{"formula": "SnGe₈Si", "sg": "#8", "case": "(001)-plane biaxial strain: -1.5%", "xc": "GGA-PBEsol", "lattice constant a [Å]": 13.23, "lattice constant b [Å]": 3.999, "lattice constant c [Å]": 9.936, "density [g/cm³]": 5.238, "mean distance to the nearest neighbour [Å]": 2.433, "shortest distance from Sn to its first shell of neighbours [Å]": 2.577}
{"formula": "Pb2ZrTiO6", "sg": "P4/mmm", "xc": "GGA-PBE", "lattice constant a [Å]": 4.100, "lattice constant c [Å]": 8.111, "density [g/cm³]": 7.912, "mean distance to the nearest neighbour [Å]": 2.162}
{"formula": "FeNaRbO₂", "sg": "#15", "xc": "PBE+U", "lattice constant a [Å]": 6.601, "lattice constant b [Å]": 10.46, "lattice constant c [Å]": 5.839, "β of the conventional cell [°]": 123.7}
{"formula": "rock-salt silver bromide", "case": "at 4 gigapascals", "experimental value": "AgBr (NaCl structure, Fm-3m) at ambient pressure: density 6.5 g/cm³; AgBr (fcc, Fm-3m) at ambient pressure: a = 5.77 Å", "xc": "r²SCAN", "lattice constant a [Å]": 5.645, "density [g/cm³]": 6.932, "mean distance to the nearest neighbour [Å]": 2.823, "shortest distance from Ag to its first shell of neighbours [Å]": 2.823, "longest distance from Ag to its first shell of neighbours [Å]": 2.823, "change in volume [%]": -6.986}
{"formula": "TaLaBa₂O₆", "sg": "#12", "case": "(001)-plane biaxial strain: -1%", "xc": "GGA-PBEsol", "lattice constant a [Å]": 10.38, "lattice constant b [Å]": 6.002, "lattice constant c [Å]": 6.167, "density [g/cm³]": 7.243, "mean distance to the nearest neighbour [Å]": 2.178, "shortest distance from Ta to its first shell of neighbours [Å]": 1.999}
{"formula": "AlSc₂YN₄", "sg": "#5", "case": "(100)-plane biaxial strain: -0.75%", "xc": "GGA-PBEsol", "lattice constant a [Å]": 6.325, "lattice constant b [Å]": 12.54, "lattice constant c [Å]": 5.496, "density [g/cm³]": 4.836, "mean distance to the nearest neighbour [Å]": 2.145, "shortest distance from Sc to its first shell of neighbours [Å]": 2.125}
{"formula": "lanthanum yttrium oxide", "sg": "#156", "xc": "GGA-PBEsol", "lattice constant a [Å]": 3.779, "lattice constant c [Å]": 5.912, "density [g/cm³]": 6.263, "mean distance to the nearest neighbour [Å]": 2.308, "shortest distance from O to its first shell of neighbours [Å]": 2.204, "longest distance from O to its first shell of neighbours [Å]": 3.084}
{"formula": "SbReVO₆", "sg": "#4", "xc": "PBE+U", "lattice constant a [Å]": 5.565, "lattice constant b [Å]": 5.137, "lattice constant c [Å]": 8.573, "β of the conventional cell [°]": 90.80}